Simulation summary

* the Σ51 (117)[1-10] symmetric tilt grain boundary in CsCl-type RuAl: DFT (r2SCAN) (remark: not checked against measurements) work of separation 3.79 J/m²
* Σ9 [1-10] (771)/(-5-57) ATGB in fcc Al: RPBE (remark: not checked against measurements) work of separation 1.26 J/m²
* the Σ3 (22-1)/(001)[1-10] asymmetric tilt grain boundary in bcc W: RPBE (remark: not checked against measurements) work of separation 5.57 J/m²
* C40-TaSi2(0001)/O (3.4 nm⁻²)/C40-TaSi2(0001) structure, listed from the bottom up, close-packed rows parallel: DFT (r2SCAN) (remark: this method missed its lab check; an idealized interface; the parted faces rebuild) work of separation (at the weakest cut) 2.96 J/m²
* Σ11 (554)/(-1-18)[1-10] asymmetric tilt grain boundary in bcc Mo: DFT (PBEsol) (remark: not checked against measurements) work of separation 4.84 J/m²
* B20-CoSi(001)/N (7.8 nm⁻²)/B20-CoSi(001) structure, listed from the bottom up, close-packed rows parallel: DFT (PBEsol) (remark: the same calculation in r2SCAN missed its lab check; an idealized interface; the parted faces rebuild; a lower structure may exist) work of separation (at the weakest cut) 2.60 J/m²
* C54 TiSi2(001)/O/C54 TiSi2(001) stack with an interfacial O coverage of 3.4 atoms/nm², listed from the bottom up, close-packed rows parallel, with a the shortest axis and c the longest: DFT (PBEsol) (remark: the same calculation in r2SCAN missed its lab check; an idealized interface; the parted faces rebuild) work of separation (at the weakest cut) 2.99 J/m²
* hcp Ru(0001)/7 H atoms per nm²/hcp Ru(0001) junction, listed from the bottom up, close-packed rows parallel: DFT (r2SCAN) (remark: this method missed its lab check; an idealized interface) work of separation (at the weakest cut) 4.59 J/m²
* Σ89 (850)[001] symmetric tilt grain boundary in fcc Ir: RPBE (remark: not checked against measurements) work of separation 3.73 J/m²
* Σ13(510) symmetric tilt grain boundary with a [001] tilt axis in bcc Ta: DFT (PBEsol) (remark: not checked against measurements) work of separation 4.34 J/m²
* the Σ17 (410)[001] symmetric tilt grain boundary in CsCl-type RhAl: DFT (r2SCAN) (remark: not checked against measurements) work of separation 3.65 J/m²
* Σ21(541)[-111] STGB in fcc Rh: DFT (r2SCAN) (remark: not checked against measurements; a lower structure may exist) work of separation 3.83 J/m²
* the Σ3 (441)/(225)[1-10] asymmetric tilt grain boundary in fcc Ag: DFT (r2SCAN) (remark: not checked against measurements) work of separation 1.91 J/m²
* diamond-cubic Ge Σ3 (771)/(113)[1-10] ATGB: DFT (r2SCAN) (remark: not checked against measurements; a lower structure may exist; may not be converged) work of separation 2.12 J/m²
* Σ3 (111)/(111)[1-10] symmetric tilt GB of fcc Au: DFT (r2SCAN) (remark: not checked against measurements) work of separation 1.76 J/m²
* NiAl(110)/O/NiAl(110) sandwich (CsCl-type NiAl, 27.6 O atoms per nm²), listed from the bottom up, close-packed rows parallel: DFT (r2SCAN) (remark: this method missed its lab check; an idealized interface; the parted faces rebuild; it has moments that may be an artifact; a lower structure may exist) work of separation (at the weakest cut) 2.20 J/m²
* Σ21 (541)[-111] symmetric tilt grain boundary in CsCl-type IrAl: RPBE (remark: not checked against measurements) work of separation 2.54 J/m²
* NiSi(010)/O/NiSi(010) sandwich (MnP-type NiSi, 7 O atoms per nm²), listed from the bottom up, close-packed rows parallel: DFT (r2SCAN) (remark: this method missed its lab check; an idealized interface) work of separation (at the weakest cut) 1.99 J/m²
* Σ11 (441)/(-2-25)[1-10] asymmetric tilt grain boundary in diamond-cubic Si: hybrid DFT (HSE06) (remark: not checked against measurements; may not be converged) work of separation 2.71 J/m²
* (011) twin grain boundary in monoclinic ZrO2: DFT (r2SCAN) (remark: not checked against measurements; the cut leaves faces that lie above the crystal's plain ones; may depend on the cell's size) work of separation 2.89 J/m²
* (10-13)[1-210] symmetric tilt grain boundary in AlB2-type TiB2: DFT (r2SCAN) (remark: not checked against measurements) work of separation 5.28 J/m²
* the Σ17 (530)[001] symmetric tilt grain boundary in rock-salt TiN: DFT (r2SCAN) (remark: not checked against measurements) work of separation 2.32 J/m²
* Σ3 (111)/(111)[1-10] symmetric tilt GB of fcc Cu: DFT (PBEsol) (remark: not checked against measurements) work of separation 3.30 J/m²
* Σ5 (210)[001] symmetric tilt grain boundary in β-Sn: DFT (r2SCAN) (remark: not checked against measurements; r2SCAN puts another bulk phase lower) work of separation 0.82 J/m²
* bcc Mo(110) / 7.5 C atoms per nm² / CsCl-type NiAl(110) junction, listed from the bottom up, matched at 9:6 surface cells, strained by up to 2.5%, each crystal's close-packed rows turned from the last one's by 16°: RPBE (remark: the same calculation in r2SCAN missed its lab check; an idealized interface) work of separation (at the weakest cut) 2.65 J/m²
* the hcp Ru(0001) / 7.1 Cl atoms per nm² / fcc Rh(111) junction, listed from the bottom up, strained by up to 0.3%, close-packed rows parallel: DFT (r2SCAN) (remark: this method missed its lab check; an idealized interface; it has moments that may be an artifact) work of separation (at the weakest cut) 1.34 J/m²